Formula, Space group, Theory, Remark, Result
TbDyCl3, C2/m, r2SCAN+rVV10 shifted to the HSE06 gap, 4f levels left out, computed E_onset − E_g 0.13 eV; photon energy at which the direct absorption coefficient reaches 10 μm⁻¹ 1.54 eV; ideal PCE at 0.5 μm absorber thickness (direct transitions only) 29.4 %
LiInUBr₆, P3̄1c, r2SCAN+U shifted to the HSE06 gap, -, computed E_onset − E_g 0.23 eV; photon energy at which the direct absorption coefficient reaches 10 μm⁻¹ 4.48 eV; direct optical absorption coefficient α at λ = 589 nm 0.00 per μm; ideal PCE at 0.5 μm absorber thickness (direct transitions only) 12.7 %
MgNpS3, P21/m, r2SCAN shifted to the HSE06 gap, -, computed E_onset − E_g 0.10 eV; photon energy at which the direct absorption coefficient reaches 10 μm⁻¹ 1.64 eV; direct optical absorption coefficient α at λ = 589 nm 15 per μm; ideal PCE at 0.5 μm absorber thickness (direct transitions only) 29.6 %
SrAgNiF₆, P2₁/c, r2SCAN+U shifted to the HSE06 gap, -, computed E_onset − E_g 0.09 eV; photon energy at which the direct absorption coefficient reaches 10 μm⁻¹ 2.08 eV; direct optical absorption coefficient α at λ = 589 nm 12 per μm; ideal PCE at 0.5 μm absorber thickness (direct transitions only) 24.9 %
FeI3Br4, Imm2, r2SCAN+U+rVV10 shifted to the HSE06 gap, -, computed E_onset − E_g 0.25 eV; photon energy at which the direct absorption coefficient reaches 10 μm⁻¹ 2.34 eV; direct optical absorption coefficient α at λ = 589 nm 1.2 per μm; ideal PCE at 0.5 μm absorber thickness (direct transitions only) 19.5 %
CaCd₂Sb₂, P3̄m1, r2SCAN+rVV10 shifted to the HSE06 gap, -, computed E_onset − E_g 0.24 eV; photon energy at which the direct absorption coefficient reaches 10 μm⁻¹ 2.03 eV; direct optical absorption coefficient α at λ = 589 nm 12 per μm; ideal PCE at 0.5 μm absorber thickness (direct transitions only) 22.7 %
YCu2O4, I41/a, r2SCAN shifted to the HSE06 gap, -, computed E_onset − E_g 0.05 eV; photon energy at which the direct absorption coefficient reaches 10 μm⁻¹ 1.95 eV; direct optical absorption coefficient α at λ = 589 nm 14 per μm; ideal PCE at 0.5 μm absorber thickness (direct transitions only) 20.8 %
CdTl₂SnPo₄, I4̄2m, r2SCAN+rVV10 shifted to the HSE06 gap, -, computed E_onset − E_g 0.55 eV; photon energy at which the direct absorption coefficient reaches 10 μm⁻¹ 1.40 eV; direct optical absorption coefficient α at λ = 589 nm 41 per μm; ideal PCE at 0.5 μm absorber thickness (direct transitions only) 3.7 %
LiTlRuBr6, P312, r2SCAN+rVV10 shifted to the HSE06 gap, -, computed E_onset − E_g 0.00 eV; photon energy at which the direct absorption coefficient reaches 10 μm⁻¹ 1.10 eV; direct optical absorption coefficient α at λ = 589 nm 15 per μm; ideal PCE at 0.5 μm absorber thickness (direct transitions only) 31.8 %
GdOS, Cmce, r2SCAN shifted to the HSE06 gap, -, computed E_onset − E_g 0.96 eV; photon energy at which the direct absorption coefficient reaches 10 μm⁻¹ 4.43 eV; direct optical absorption coefficient α at λ = 589 nm 0.00 per μm; ideal PCE at 0.5 μm absorber thickness (direct transitions only) 1.8 %
Sr2MgBi2, Cmc21, r2SCAN shifted to the HSE06 gap + spin-orbit coupling, -, computed E_onset − E_g 0.23 eV; photon energy at which the direct absorption coefficient reaches 10 μm⁻¹ 1.77 eV; direct optical absorption coefficient α at λ = 589 nm 23 per μm; ideal PCE at 0.5 μm absorber thickness (direct transitions only) 13.6 %
HfGeSe6, C2/m, r2SCAN+rVV10 shifted to the HSE06 gap, -, computed E_onset − E_g 0.12 eV; photon energy at which the direct absorption coefficient reaches 10 μm⁻¹ 1.40 eV; direct optical absorption coefficient α at λ = 589 nm 33 per μm; ideal PCE at 0.5 μm absorber thickness (direct transitions only) 20.4 %
Li₂MgZrTe₄, P2/m, r2SCAN+rVV10 shifted to the HSE06 gap, -, computed E_onset − E_g 0.02 eV; photon energy at which the direct absorption coefficient reaches 10 μm⁻¹ 1.84 eV; direct optical absorption coefficient α at λ = 589 nm 34 per μm; ideal PCE at 0.5 μm absorber thickness (direct transitions only) 13.7 %
CsLiUSe₃, Cmcm, r2SCAN+rVV10 shifted to the HSE06 gap, -, computed E_onset − E_g 0.12 eV; photon energy at which the direct absorption coefficient reaches 10 μm⁻¹ 2.77 eV; direct optical absorption coefficient α at λ = 589 nm 0.00 per μm; ideal PCE at 0.5 μm absorber thickness (direct transitions only) 8.7 %
Tc₂Br₃F₃, P2/c, r2SCAN+rVV10 shifted to the HSE06 gap, -, computed E_onset − E_g 0.04 eV; photon energy at which the direct absorption coefficient reaches 10 μm⁻¹ 2.58 eV; direct optical absorption coefficient α at λ = 589 nm 0.00 per μm; ideal PCE at 0.5 μm absorber thickness (direct transitions only) 11.4 %
BiMnSe2Br, C2/m, r2SCAN+rVV10 shifted to the HSE06 gap, -, computed E_onset − E_g 0.32 eV; photon energy at which the direct absorption coefficient reaches 10 μm⁻¹ 2.66 eV; direct optical absorption coefficient α at λ = 589 nm 0.011 per μm; ideal PCE at 0.5 μm absorber thickness (direct transitions only) 14.6 %
RbRhVCl₆, P312, r2SCAN+U+rVV10 shifted to the HSE06 gap, -, computed E_onset − E_g 0.03 eV; photon energy at which the direct absorption coefficient reaches 10 μm⁻¹ 2.05 eV; direct optical absorption coefficient α at λ = 589 nm 17 per μm; ideal PCE at 0.5 μm absorber thickness (direct transitions only) 9.9 %
Rb4VTe4, P42/nmc, r2SCAN+rVV10 shifted to the HSE06 gap, -, computed E_onset − E_g 0.07 eV; photon energy at which the direct absorption coefficient reaches 10 μm⁻¹ 2.19 eV; direct optical absorption coefficient α at λ = 589 nm 1.4 per μm; ideal PCE at 0.5 μm absorber thickness (direct transitions only) 18.4 %
K3NaRu2O8, C2/c, r2SCAN shifted to the HSE06 gap, -, computed E_onset − E_g 0.09 eV; photon energy at which the direct absorption coefficient reaches 10 μm⁻¹ 2.81 eV; direct optical absorption coefficient α at λ = 589 nm 0.00 per μm; ideal PCE at 0.5 μm absorber thickness (direct transitions only) 7.5 %
K6Tl3Cl14, P3, r2SCAN+rVV10 shifted to the HSE06 gap, -, computed E_onset − E_g 0.06 eV; photon energy at which the direct absorption coefficient reaches 10 μm⁻¹ 3.14 eV; direct optical absorption coefficient α at λ = 589 nm 0.00 per μm; ideal PCE at 0.5 μm absorber thickness (direct transitions only) 7.5 %
Fr2Pt3Te4, Fmmm, r2SCAN+rVV10 shifted to the HSE06 gap, -, computed E_onset − E_g 0.27 eV; photon energy at which the direct absorption coefficient reaches 10 μm⁻¹ 2.37 eV; direct optical absorption coefficient α at λ = 589 nm 2.6 per μm; ideal PCE at 0.5 μm absorber thickness (direct transitions only) 19.1 %
Cu₂ZnSiTe₂Se₂, Fmm2, r2SCAN shifted to the HSE06 gap, -, computed E_onset − E_g 0.35 eV; photon energy at which the direct absorption coefficient reaches 10 μm⁻¹ 2.31 eV; direct optical absorption coefficient α at λ = 589 nm 7.8 per μm; ideal PCE at 0.5 μm absorber thickness (direct transitions only) 23.0 %
Li₃Sm₂YTe₆, C2/m, r2SCAN+rVV10 shifted to the HSE06 gap, 4f levels left out, computed E_onset − E_g 1.28 eV; photon energy at which the direct absorption coefficient reaches 10 μm⁻¹ 2.78 eV; direct optical absorption coefficient α at λ = 589 nm 0.00 per μm; ideal PCE at 0.5 μm absorber thickness (direct transitions only) 4.5 %
Na₄ErY₃Se₈, R3̄m, r2SCAN+rVV10 shifted to the HSE06 gap, 4f levels left out, computed E_onset − E_g 0.97 eV; photon energy at which the direct absorption coefficient reaches 10 μm⁻¹ 3.70 eV; direct optical absorption coefficient α at λ = 589 nm 0.00 per μm; ideal PCE at 0.5 μm absorber thickness (direct transitions only) 0.6 %
KThSb₂Se₆, P2₁/c, r2SCAN+rVV10 shifted to the HSE06 gap, -, computed E_onset − E_g 0.39 eV; photon energy at which the direct absorption coefficient reaches 10 μm⁻¹ 1.64 eV; direct optical absorption coefficient α at λ = 589 nm 16 per μm; ideal PCE at 0.5 μm absorber thickness (direct transitions only) 21.4 %
SrNbSi₂O₇, C2, r2SCAN shifted to the HSE06 gap, -, computed E_onset − E_g 0.14 eV; photon energy at which the direct absorption coefficient reaches 10 μm⁻¹ 2.43 eV; direct optical absorption coefficient α at λ = 589 nm 0.00 per μm; ideal PCE at 0.5 μm absorber thickness (direct transitions only) 7.9 %
GaPTeS₃, P1, r2SCAN+rVV10 shifted to the HSE06 gap, -, computed E_onset − E_g 0.67 eV; photon energy at which the direct absorption coefficient reaches 10 μm⁻¹ 3.42 eV; direct optical absorption coefficient α at λ = 589 nm 0.00 per μm; ideal PCE at 0.5 μm absorber thickness (direct transitions only) 5.7 %
CaAs₂S₄, P1, r2SCAN+rVV10 shifted to the HSE06 gap, -, computed E_onset − E_g 0.04 eV; photon energy at which the direct absorption coefficient reaches 10 μm⁻¹ 2.61 eV; direct optical absorption coefficient α at λ = 589 nm 4.4 per μm; ideal PCE at 0.5 μm absorber thickness (direct transitions only) 22.1 %
HgRhF₆, R3̄, r2SCAN shifted to the HSE06 gap, -, computed E_onset − E_g 0.02 eV; photon energy at which the direct absorption coefficient reaches 10 μm⁻¹ 4.24 eV; direct optical absorption coefficient α at λ = 589 nm 0.00 per μm; ideal PCE at 0.5 μm absorber thickness (direct transitions only) 14.3 %
LiSi₂As₃, Cc, r2SCAN shifted to the HSE06 gap, -, computed E_onset − E_g 0.37 eV; photon energy at which the direct absorption coefficient reaches 10 μm⁻¹ 2.43 eV; direct optical absorption coefficient α at λ = 589 nm 5.2 per μm; ideal PCE at 0.5 μm absorber thickness (direct transitions only) 22.1 %
K₃La₂AcTe₆, C2/m, r2SCAN+rVV10 shifted to the HSE06 gap, -, computed E_onset − E_g 0.51 eV; photon energy at which the direct absorption coefficient reaches 10 μm⁻¹ 2.92 eV; direct optical absorption coefficient α at λ = 589 nm 0.00 per μm; ideal PCE at 0.5 μm absorber thickness (direct transitions only) 5.7 %
Cs₂LiLuBi₂, Ibam, r2SCAN+rVV10 shifted to the HSE06 gap, -, computed E_onset − E_g 0.68 eV; photon energy at which the direct absorption coefficient reaches 10 μm⁻¹ 2.36 eV; direct optical absorption coefficient α at λ = 589 nm 1.1 per μm; ideal PCE at 0.5 μm absorber thickness (direct transitions only) 16.6 %